With r²SCAN+rVV10 on rescaled r²SCAN geometries, we obtain for I trapped at a vacancy of Al in TiAlN2 (I41/amd) (I next to 6 N and 1 Ti, one Ti atom moved from its own site to a site of Al) (remark: not checked against measurements; the small cell strains the interstitial, raising its energy; the lone vacancy reconstructs, with one Ti atom moved from its own site to a site of Al) an interstitial I–vacancy binding energy without zero-point correction (positive = attractive) of 4.23 eV and an E_b(I–vacancy) for interstitial I (positive = bound, incl. r²SCAN ZPE) of 4.23 eV.

Calculations on La on Hf's site in a stack of amorphous HfO2 and amorphous SiO2 between TiN(001) electrodes with 1.7 more O per nm² (5.9 Å from the electrode's outer plane at interface 1 (with the amorphous HfO2), in the amorphous HfO2, at a site bonded to 7 O, 8.6×10¹³ per cm²) with LAK (remark: one site in one model; includes another atom's leaving its site) yield an equilibrium defect charge state at the electrode's Fermi level of -1 e, a number of electrons the electrode gains from the defect, from Bader analysis of -0.41 and a net Bader charge of the La atom of 2.19 e.

With PBEsol on rescaled r²SCAN geometries, we obtain for a free-standing 0.63 nm diameter [001] nanowire of Al3Hf (I4/mmm) (D022 structure, 16 atoms per repeat, as Al12Hf4, 300 K, current along the wire) (remark: not checked against measurements; partly reconstructed from the ideal cut) a Sharvin conductance of 0.947 G₀, a Sharvin conductance per unit area of 0.239 ×10¹⁵ S/m², a Sharvin conductance per unit area relative to the bulk value of 0.505, a fraction of bulk conductivity at the same constant scattering time of 0.152 and a relative contribution of the majority spin channel to the total ballistic conductance of 31 %.

Calculations on Rh on Mo's site in 3R-MoS2 (R3m) with DD-RSH-CAM yield a d_NN(Rh–S) at q = -2 of 2.28 angstrom and a magnitude of the Rh displacement from its lattice site for defect charge -2 of 0.65 angstrom.

With r²SCAN+rVV10//rev-vdW-DF2, we obtain for the Rh(CH2CHCH2)(CO)2/RhAl(110) adsorption system (Al/Rh-terminated, 2.0 CH3CH(CH2)CH3/nm² preadsorbed) (slab cell with a surface area of 1.01 nm²) (remark: the same calculation in rev-vdW-DF2 missed its lab check on clean surfaces; the layer rearranges into a higher form than its reference, and a lower one may exist) an E_ad (negative = bound) of -3.53 eV and a coverage-induced change in adsorption energy from the clean surface (positive if weaker) of -0.20 eV.

With optB86b-vdW on r²SCAN geometries, we obtain for Ag migration by the vacancy mechanism in ScAl (Pm-3m) (on Al's site, paired with a vacancy of Al, rich limits set by the pure elements or spontaneous vacancies, ignoring other compounds) (remark: the same calculation in r2SCAN missed its lab check; the whole cell distorts, so it may depend on the cell's size; an upper bound; diffusion in real samples may be far faster) an activation energy of diffusion with equilibrium vacancies, Sc-rich of 2.96 eV and an activation energy of diffusion with equilibrium vacancies, Al-rich of 3.91 eV.

Calculations on TiN (Fm-3m) ((111)[1-10] shear loading, all other σ_ij = 0) with r2SCAN meta-GGA (remark: past the first instability in r2SCAN) yield a separation of the titanium–nitrogen neighbours most extended by the load when sheared to 21% strain of 2.329 angstrom, a separation of the titanium–nitrogen neighbours most extended by the load when sheared to 24.5% strain of 2.384 angstrom and a separation of the titanium–nitrogen neighbours most extended by the load when sheared to 28% strain of 2.444 angstrom.

With r2SCAN meta-GGA, we obtain for Ag3Sn (Pmmn) (D0a with b < c < a, tensile loading in the [001] direction, remaining five stress components at zero) a true tensile stress at 1% strain of 0.62 GPa, a true tensile stress at 2.5% strain of 1.46 GPa, a true tensile stress at 5% strain of 2.63 GPa, a true tensile stress at 7.5% strain of 3.32 GPa, a true tensile stress at 10% strain of 3.99 GPa and a true tensile stress at 12.5% strain of 4.64 GPa.

With HSE06 on r²SCAN geometries, we obtain for an In atom (bonded to 5 O; 3.62 Å from the defect) at an O vacancy with one H 4.3 Å away (charge +1; as H on metal; the missing O was bonded to 1 In and 2 Ga; the metals nearest to the vacant site are Ga at 1.9 Å, In at 2.0 Å, Ga at 2.3 Å, In at 2.9 Å and Ga at 3.5 Å) in amorphous indium gallium oxide with an atomic In:Ga ratio of 1:2 (remark: such values missed their lab check, which had only other elements; a learned potential made the glass; the sign means little, as η is near 1) a C_Q(¹¹⁵In) of 117 MHz.

Calculations on decohesion between adjacent (100) planes in AlP (F-43m) (cleaved between atomic layers 1.37 Å apart, one surface Al-terminated and the other P-terminated) with r2SCAN meta-GGA yield a traction at a rigid opening displacement of 0.15 Å of 11.8 GPa, a traction at a rigid opening displacement of 0.3 Å of 21.5 GPa, a traction at a rigid opening displacement of 0.45 Å of 28.6 GPa, a traction at a rigid opening displacement of 0.6 Å of 33.4 GPa, a traction at a rigid opening displacement of 0.76 Å of 35.0 GPa and a traction at a rigid opening displacement of 0.8 Å of 34.9 GPa.

Calculations on the band of the C-C stretch of CH3 bonded to C (2 modes per cell) at the reacting site after the step ZnEt2 → ZnEt* + Et* on uncovered (0001) face of ruthenium (1.0 nm² per periodic cell) with r²SCAN+rVV10 (remark: such values missed their lab check in r2SCAN+rVV10; the product may have lower forms) yield a minimum harmonic wavenumber among the band's modes of 972 1/cm and a highest harmonic normal-mode frequency within the band of 1002 1/cm.

Calculations on a Zn atom (bonded to 4 O; 3.48 Å from the defect) at interstitial H (charge -1; as a hydroxyl; nearest metals In at 2.7 Å, Zn at 2.7 Å, Ga at 2.8 Å, Zn at 2.8 Å and Zn at 3.3 Å) in a-InGaZnO (In:Ga:Zn = 5:1:6) with r2SCAN meta-GGA (remark: not checked against measurements; a learned potential made the glass; it may ionize in a larger cell; metals trap two of the electrons, and in HSE06 such forms are almost never as stable as charge +1; without the cell's charged background, about 0.2 eV higher per unit of positive charge; with the core hole its sign may differ) yield an initial-state contribution to the Zn 1s binding energy shift from the average over Zn atoms in the defect-free film of -0.12 eV and an initial-state zinc 1s core-electron binding energy minus that of the same atom without the defect of 0.16 eV.

Calculations on the band of the Hf-O stretch of OH bonded to Hf (mixed with the bend of OH bonded to Hf; the 3rd highest in wavenumber of 3 such; 2 modes per cell) at the reacting site before the step Hf-O-H* + GaMe3 → Hf-O-GaMe2* + CH4 (earlier: HfCl4 binds at O-H and loses Cl as HCl, then H2O replaces the grafted group's Cl with OH, releasing HCl (three times)) on hydroxylated α-cristobalite SiO2(101) (single silanols, 4.9 OH/nm²) (1.6 nm² per periodic cell) with rev-vdW-DF2 (remark: not checked against measurements) yield an absolute IR intensity A per cell (E-field perpendicular to the surface) of 6.2 km/mol.

Calculations on an In atom (bonded to 4 O; 3.66 Å from the defect) at an O vacancy with one H 2.5 Å away (charge -1; as H on metal; the missing O was bonded to 1 In and 3 Zn; the metals nearest to the vacant site are Zn at 1.5 Å, Zn at 1.7 Å, In at 2.1 Å, Zn at 2.1 Å and Zn at 3.1 Å) in amorphous indium zinc oxide with an atomic In:Zn ratio of 1:3 with r2SCAN meta-GGA (remark: such values missed their lab check, which had only other elements; a learned potential made the glass; it may ionize in a larger cell; metals trap two of the electrons, and in HSE06 such forms are almost never as stable as charge +1; the sign means little, as η is near 1) yield a C_Q(¹¹⁵In) of -158 MHz and a quadrupolar asymmetry parameter η_Q of 0.92.

Calculations on a Ga atom (bonded to 5 O; 3.74 Å from the defect) at interstitial H (charge -1; as H on metal; nearest metals Zn at 1.8 Å, In at 1.9 Å, Ga at 2.9 Å, Zn at 2.9 Å and In at 3.1 Å) in amorphous In-Ga-Zn oxide (In:Ga:Zn = 1:4:1) with r2SCAN meta-GGA (remark: such values missed their lab check; a learned potential made the glass; usually not the lowest form at this charge) yield a ⁷¹Ga quadrupolar coupling constant C_Q of -12.0 MHz and a quadrupolar asymmetry parameter η_Q of 0.38.

Calculations on the scission of the Si-N bond of Si(NH2)3-NH2 (a Si3N4 model cluster) by HF2⁻ in aqueous solution (no further explicit waters, etchant at 1 mol/L, associative path) with r²SCAN-D4/SMD//B3LYP-D4 (remark: this method missed its lab check; with so few waters the separated reactants lie too high, so the etchant seems too reactive) yield a G_rel of the reactant complex (RC) at 25 °C, with the infinitely separated reactants set to zero of 17.1 kJ mol⁻¹, a G_rel of the 1st TS (forming Si–F bond, 25 °C, zero at separated reactants) of 66.6 kJ mol⁻¹, a Gibbs energy change from the separated reactants to the first intermediate (adduct) at 25 °C of 0.9 kJ mol⁻¹, a second-intermediate free energy referenced to the free reactants (adduct, 25 °C) of 1.6 kJ mol⁻¹, a ΔG_TS2 relative to the free reactants (Si-N breaking, T = 25 °C) of 25.9 kJ mol⁻¹ and a G(product complex) − G(separated reactants) at 25 °C of -42.4 kJ mol⁻¹.

With r²SCAN ΔSCF, we obtain for an O atom (neighbours Ga at 1.82 Å (which has 4 O), Ga at 1.89 Å (5 O), Ga at 1.89 Å (4 O); 3.89 Å from the defect) at interstitial H (charge -1; as H on metal; nearest metals Ga at 1.6 Å, Ga at 2.3 Å, Ga at 2.4 Å, Ga at 2.9 Å and In at 3.2 Å) in amorphous indium gallium oxide with an atomic In:Ga ratio of 1:5 (remark: not checked against measurements; a learned potential made the glass; usually not the lowest form at this charge; without the cell's charged background, about 0.2 eV higher per unit of positive charge) an O 1s BE shift vs. mean O BE of the defect-free film of 0.07 eV.

With BEEF-vdW on rev-vdW-DF2 geometries, we obtain for an ordered monolayer of the thiol C7H8S (R-SH → RS* + ½ H2, R = benzyl) on bare Cu(100) (4.51 molecules per nm², 2 per cell) (remark: this kind of calculation missed its lab check; without the metal adatoms that real thiolates bind; such changes were mostly too negative) a work-function modification Δϕ due to the coating of -1.19 eV.

Calculations on a Ga atom (bonded to 4 O; 3.35 Å from the defect) at interstitial H (charge +1; as a hydroxyl; nearest metals Ga at 2.5 Å, Ga at 2.5 Å, In at 2.8 Å, In at 2.8 Å and Ga at 3.2 Å) in a-InGaZnO4 with LAK on r²SCAN geometries (remark: such values missed their lab check; a learned potential made the glass; includes a lasting rearrangement of the glass) yield a ⁷¹Ga quadrupolar coupling constant C_Q of 27.7 MHz.

With HSE06 hybrid DFT, we obtain for a pair made of a Nb substitutional on Zr and a C substitutional on O in baddeleyite (ZrO2) (charge 0, spin 1/2, on the O site with 4 Zr at a mean 2.21 Å, about C1 symmetry, nucleus: O with 3 Zr at 2.05 to 2.17 Å, 2.95 Å from the atom with the most spin) (remark: this charge is never the stable one) a ¹⁷O hyperfine coupling (A_xx + A_yy + A_zz)/3 of -6.71 MHz, an electron–nuclear dipolar coupling constant T for ¹⁷O (A∥ = A_iso + 2T) of -3.39 MHz, a C_Q(¹⁷O) of -0.62 MHz, an electric field gradient asymmetry parameter of 0.19, a site spin magnetisation (Voronoi-cell integration) of 0.023 electrons and a PAW-sphere s spin population of the atom of 0.001 electrons.

With LAK on r²SCAN geometries, we obtain for an O atom (bonded to 4 In and 1 Zn at 2.13 to 2.50 Å) in amorphous indium zinc oxide with an atomic In:Zn ratio of 2:1 (defect-free quenched configuration #4) (remark: such values missed their lab check; a learned potential made the glass) a NQCC C_Q for ¹⁷O of -1.46 MHz.

Calculations on S diffusion along the Σ3 (111)[1-10] symmetric tilt grain boundary in fcc Ir with DFT (PBEsol) (remark: the same calculation in r2SCAN missed its lab check; the defect probably lies lower away from the boundary) yield an activation energy for migration of the S interstitial or interstitialcy along [1-10] of 1.51 eV and an activation energy for migration of the S interstitial or interstitialcy along [11-2] of 1.51 eV.

With r²SCAN+rVV10, we obtain for the band of the O-H stretch of hydrogen-bonded OH bonded to two Hf (the lower in wavenumber of 2 such; one mode per cell) at the reacting site after the step O-H* + SiCl4 → O-SiCl3* + HCl on hydroxylated (-111) surface of monoclinic HfO2 with 2.3 terminal OH/nm² and 2.3 bridging OH/nm² (1.3 nm² per periodic cell) (remark: not checked against measurements; the product may have lower forms) an absolute IR intensity A per cell (E-field perpendicular to the surface) of 21 km/mol.

Calculations on Mn diffusion along the coherent interface of Cu(111) with two sheets of h-BN (matched at 1:1 surface cells, rotated by 0°, BN strained by 0.7% and 0.7%) with r²SCAN+rVV10 (remark: the same calculation in r2SCAN missed its lab check; an idealized interface) yield a total activation energy for diffusion along [-101] of 1.64 eV, a total activation energy for diffusion along [1-21] of 1.64 eV, a change in diffusion activation energy from bulk to boundary (direction of lowest activation energy) of -0.37 eV and an activation enthalpy of s·δ·D_gb relative to volume diffusion, lowest-energy direction of -0.46 eV.

With harmonic transition-state theory on rev-vdW-DF2, we obtain for the surface reaction MoO2Cl2_ads → MoOCl2_ads + O_ads on Mo(110) with 7.1 × 10¹⁴ cm⁻² of preadsorbed CO (slab cell with a surface area of 1.12 nm²) (remark: this method missed its lab check on clean surfaces' barriers; may be too fast, as any rise to the separated fragments isn't counted) a log10 of the unblocked reaction probability per gas-surface encounter at 300 °C (no blocking by the layer) of 0.0.

With ωB97X-D3(BJ), we obtain for the product complex (PC) for TiH2Br2 + H2 → TiH3Br + HBr (protolysis, gas phase) (multiplicity: singlet) a Ti–Br distance (bond broken in the reaction) of 2.70 angstrom, a Mayer bond order of the Ti–Br bond broken in the reaction of 0.40, an interatomic distance for the H–H bond that undergoes cleavage of 3.08 angstrom, a Mayer bond index of the scissile H–H bond of 0.00, a distance between the Ti and H atoms that become bonded in the reaction of 1.69 angstrom and a Ti-H MBO (bond formed on reaction) of 0.97.

With r2SCAN meta-GGA, we obtain for beryllium- and titanium-codoped wurtzite AlN, with 8.33% and 8.33% of cation sites occupied, respectively (0 GPa, one Al40Be4Ti4N48 quasirandom supercell, spatially uniform +P to −P switching through P6_3/mmc) (remark: not checked against measurements) an energy barrier for polarization reversal of 169.1 meV per formula unit, a total energy change on polarization reversal with the dopant configuration frozen of -2.0 meV per formula unit and a spontaneous polarization P_s (half the switched charge along c) of 131.6 μC/cm².

Calculations on an In substitutional on Mg in ordered Mg0.5Zn0.5Se (P-4m2) (atomically ordered alloy, growth limit most favourable to defect formation, indium and magnesium chemical potentials of 0 and -1.64 eV, respectively, measured from the elements) with r²SCAN+rVV10 with HSE06 band edges (remark: not checked against measurements) yield a formation energy in the +1 charge state with the Fermi level at the valence band maximum of -1.67 eV, a formation energy in the -1 charge state with the Fermi level at the valence band maximum of 4.05 eV and an energy of defect formation with the Fermi level at the gap centre of -0.20 eV.

Calculations on an unsupported 6-cation-layer Hf0.5Zr0.5O2 (110) slab cleaved from the tetragonal P42/nmc phase (Miller indices referred to a 3.6 × 3.6 × 5.2 Å cell, alternating Hf and Zr planes, 2 O adsorbed as peroxide per 26 Å² cell on each surface) with HSE06 on r²SCAN+rVV10 geometries (remark: not checked against measurements; the bare film is only metastable; it may have no barrier to the lower form; only metastable) yield an oxygen adsorption energy E_ads per adatom in the peroxo configuration, with respect to the clean film and O2 (exothermic if negative) of 0.153 eV and a change in ionization potential relative to the bare film (from the bulk VBM, averaged over both surfaces) of 0.32 eV.

With RPBE//rev-vdW-DF2, we obtain for the reaction HBr* + O* → OH* + Br* on Mo/Si-terminated tetragonal MoSi2(110) a transition-state energy relative to the separately adsorbed reactants of 0.24 eV.

With HSE06 hybrid DFT, we obtain for a pair made of a missing O atom and an Al substitutional on Si in zircon-type HfSiO4 (spin-1/2 center with charge 0, near-Cs symmetry) a spin population summed over all Al atoms of 0.41 electrons, a spin population summed over all Hf atoms of 0.27 electrons, a spin population summed over all O atoms of 0.31 electrons and a spin population summed over all Si atoms of 0.01 electrons.

Calculations on Mg on Al's site next to Si on Al's site in θ-Al2O3 (C2/m) (in its lowest form at each charge) with DD-r²SCAN (remark: the supercell may bias an open shell's anisotropy; not checked against measurements) yield a lowest eigenvalue of the elastic dipole tensor in charge state +1, with the Fermi level at the VBM (positive for lattice expansion) of 1.0 eV, an intermediate principal value of the elastic dipole tensor (positive = expansive) for charge state +1, Fermi level at the VBM of 6.5 eV and a largest principal value of the elastic dipole tensor in charge state +1 with the Fermi level at the VBM (positive for lattice expansion) of 9.3 eV.